First-principles data

We ran HSE06 on CdSiO3 (P21/c) (remark: doubtful) and found that its hole mass (harmonic mean over directions) is 4.320 m_e.